DFT results

Crystal & Space group & Case & Functional & Remark & Result \\
\hline
Ti2CN & No. 166 & - & PBEsol & - & DOS within ~0.4 eV of E_F 0.309 states/eV per atom \\
PtPdNi2Si4 & No. 6 & - & BLYP & - & DOS within ~0.4 eV of E_F 0.301 states/eV per atom \\
Pd2Sb2TeSe & P21 & - & PBE & - & DOS within ~0.4 eV of E_F 0.427 states/eV per atom \\
MoReSn2S8 & No. 25 & - & r2SCAN+rVV10 & - & DOS within ~0.4 eV of E_F 0.274 states/eV per atom \\
TaW2 & No. 69 & (001) biaxial strain ε = -1.2% (a {110} plane of the underlying cubic structure) & r2SCAN & - & DOS within ~0.4 eV of E_F 0.469 states/eV per atom \\
WN(10-10) surface & No. 186 & 5.0 Å thick & PBEsol & doubtful & DOS within ~0.4 eV of E_F 0.801 states/eV per atom \\
Rb & No. 229 & - & PBEsol & - & DOS within ~0.4 eV of E_F 0.905 states/eV per atom \\
TaNb3C3 & No. 160 & +1.5% biaxial strain in the (0001) plane, indexed on the ordered cell & r2SCAN+SOC & - & DOS within ~0.4 eV of E_F 0.355 states/eV per atom \\
Fe2SnGe & No. 187 & - & RPBE & - & DOS within ~0.4 eV of E_F 0.843 states/eV per atom; spin polarization near the Fermi level -33.27 %; largest single-site spin moment (m_max) 1.777 μ_B \\
orthorhombic WP2 & - & Ge incorporated on the P sublattice (4-fold site), on 1 of 24 sublattice sites & r2SCAN+SOC & - & DOS within ~0.4 eV of E_F 0.191 states/eV per atom \\
Si4Ge3Sn & No. 156 & neutral Ge interstitial, 32-atom supercell & PBE & - & DOS within ~0.4 eV of E_F 0.151 states/eV per atom \\
TiCoNiSi6 & No. 156 & neutral antisite Co on the Ni sublattice, 36-atom supercell & rSCAN & - & DOS within ~0.4 eV of E_F 0.265 states/eV per atom \\
ZrNbF6 & Fm-3m & neutral Zr-on-Nb antisite, 32-atom cell & LDA & - & DOS within ~0.4 eV of E_F 0.736 states/eV per atom \\
LaPt2Si2 & No. 129 & - & PBE & - & DOS within ~0.4 eV of E_F 0.488 states/eV per atom \\
SnGe6Si3 & No. 160 & neutral Ge vacancy (site 4 of 6), 30-atom supercell & PBE & doubtful: it relaxed to a cell whose proportions differ from the given one's by over 8% & DOS within ~0.4 eV of E_F 0.210 states/eV per atom \\
WMoN2 & P63/mmc & Sn substituting for Mo, 25% Sn & rev-vdW-DF2 & - & DOS within ~0.4 eV of E_F 0.410 states/eV per atom \\
NaCl-type LaSe & - & neutral La vacancy, 32-atom supercell & r2SCAN & - & DOS within ~0.4 eV of E_F 0.534 states/eV per atom \\
Hf2ZrCN2 & I4mm & - & r2SCAN & - & DOS within ~0.4 eV of E_F 0.235 states/eV per atom \\
Ta5VC6 & No. 164 & - & r2SCAN & - & DOS within ~0.4 eV of E_F 0.347 states/eV per atom \\
Mn2PtNi5 & No. 123 & Cu incorporated on the Ni sublattice (next to 4 Mn and 8 Ni), 20% Cu doping & r2SCAN & - & DOS within ~0.4 eV of E_F 0.596 states/eV per atom; spin polarization near the Fermi level -29.16 %; M_tot per cell 10.24 μ_B; largest single-site spin moment (m_max) 3.766 μ_B \\
rock salt YAs & No. 225 & neutral Y vacancy, 32-atom supercell & LAK & - & DOS within ~0.4 eV of E_F 0.241 states/eV per atom \\
WMoAl10 & No. 149 & Cd incorporated on the Al sublattice (site 5 of 5), on 1 of 40 sublattice sites & r2SCAN & - & DOS within ~0.4 eV of E_F 0.184 states/eV per atom \\
ZrTaNbGa9 & No. 8 & - & SCAN & - & DOS within ~0.4 eV of E_F 0.198 states/eV per atom \\
GeSi2C2Sn & No. 119 & neutral Sn vacancy, 30-atom supercell & r2SCAN & - & DOS within ~0.4 eV of E_F 0.206 states/eV per atom \\